First-principles data

Within r2SCAN, interstitial oxygen at the coincidence interface joining Si-terminated CoSi2(111) and Ta-terminated WC-type TaN(0001) (1 solute per 0.86 nm², 7:12 surface unit cell match, twist angle 10.9°, TaN strain -2.2% and -2.2%) (remark: not checked against measurements; an idealized interface, with no sites tried inside the TaN; the conductor would break within itself first) is found to have a free surface segregation energy, bulk CoSi2 interstitial site → CoSi2 fracture surface (negative when surface-bound) of -1.56 eV.